Calculated properties

Q: What does SevenNet-l3i5 (machine-learned potential) give for VRh₂Ni (space group P4/mmm, no. 123) (cell parameters taken from TiRh₂Ni) (remark: without LO-TO splitting)?
A: The highest zone-center phonon is 218 cm⁻¹.

Q: What does PET-MAD-S 1.6 (machine-learned potential) give for Au₂CdSnS₃Te (space group Cm, no. 8) (remark: without LO-TO splitting)?
A: The highest zone-center phonon is 340 cm⁻¹.

Q: What does BEEF-vdW give for TiOsGa₂ (space group F-43m, no. 216) (remark: without LO-TO splitting)?
A: The highest zone-center phonon is 235 cm⁻¹.

Q: What does r2SCAN meta-GGA give for KClF₆ (space group R-3, no. 148) (+0.75% [11-20] uniaxial strain) (remark: without LO-TO splitting)?
A: The highest zone-center phonon is 573 cm⁻¹.

Q: What does r2SCAN meta-GGA give for In3Ga2As2P3 (space group R3m) (remark: without LO-TO splitting)?
A: The highest zone-center phonon is 361 cm⁻¹.

Task: estimate the DFT (PBEsol) result for LiInCu₄ (space group F-43m, no. 216) (remark: without LO-TO splitting).
Answer: highest zone-center phonon 323 cm⁻¹

Q: What does PBEsol+D3(BJ) give for fluorine (space group C2/m, no. 12) (at a pressure of 3 GPa) (remark: without LO-TO splitting)?
A: The highest zone-center phonon is 928 cm⁻¹.

Q: What does r2SCAN meta-GGA give for Cd₄LaY (space group F-43m, no. 216) (cell parameters taken from Mg₄LaY) (remark: without LO-TO splitting)?
A: The highest zone-center phonon is 145 cm⁻¹.

Task: estimate the DFT (PBEsol) result for HfSiC2 (space group P63mc) (remark: without LO-TO splitting).
Answer: highest zone-center phonon 842 cm⁻¹

Task: estimate the r2SCAN+D3(BJ) result for VMoS₄ (space group Pm, no. 6) (remark: without LO-TO splitting).
Answer: highest zone-center phonon 420 cm⁻¹

Task: estimate the DFT-LDA result for gamma-TiAl (space group P4/mmm) (remark: without LO-TO splitting).
Answer: highest zone-center phonon 320 cm⁻¹

Task: estimate the DFT (PBEsol) result for Cd2HgZnTe4 (space group P3m1) (+2.25% shear strain between [0001] and [11-20]) (remark: without LO-TO splitting).
Answer: highest zone-center phonon 178 cm⁻¹